Computed values

r2SCAN meta-GGA gives an O atom (bonded to 2 Ga and 2 Zn; 3.83 Å from the defect) at an O vacancy holding one H (charge +1; as H on metal; the missing O was bonded to 2 In and 2 Zn; nearest metals In at 2.0 Å, Zn at 2.2 Å, In at 2.2 Å, Zn at 2.3 Å and Ga at 3.4 Å) in InGaZnO4 (amorphous, low density, 5.24 g/cm³) (remark: such values missed their lab check; a learned potential made the glass; the sign means little, as η is near 1) a ¹⁷O quadrupole coupling C_Q (eQV_zz/h) of 3.02 MHz and a ηQ of 0.97.
LAK on r²SCAN geometries gives an O atom (bonded to 2 In and 2 Zn; 2.94 Å from the defect) at interstitial H (charge -1; as H on metal; nearest metals In at 1.7 Å, Zn at 2.4 Å, Zn at 2.4 Å, Zn at 2.5 Å and In at 2.8 Å) in non-crystalline In–Ga–Zn oxide with [In]:[Ga]:[Zn] = 3:1:2 (remark: such values missed their lab check; a learned potential made the glass; usually not the lowest form at this charge) a ¹⁷O quadrupole coupling C_Q (eQV_zz/h) of 1.33 MHz.
r2SCAN meta-GGA predicts that an O atom (bonded to 1 Ga and 3 Zn; 3.99 Å from the defect) at interstitial H (charge -1; as a hydroxyl; nearest metals Ga at 2.3 Å, Zn at 2.4 Å, Zn at 2.5 Å, Zn at 2.6 Å and Zn at 2.6 Å) in non-crystalline In–Ga–Zn oxide with [In]:[Ga]:[Zn] = 1:3:6 (remark: such values missed their lab check; a learned potential made the glass; metals trap two of the electrons, and in HSE06 such forms are almost never as stable as charge +1; includes a lasting rearrangement of the glass) has a ¹⁷O quadrupole coupling C_Q (eQV_zz/h) of -2.20 MHz and a ηQ of 0.88.
r2SCAN meta-GGA gives an O atom (bonded to 1 In and 2 Ga at 1.79 to 2.18 Å) in non-crystalline In–Ga–Zn oxide with [In]:[Ga]:[Zn] = 1:4:1 (defect-free, quenched sample 2) (remark: such values missed their lab check; a learned potential made the glass) a ¹⁷O quadrupole coupling C_Q (eQV_zz/h) of 5.00 MHz and a ηQ of 0.52.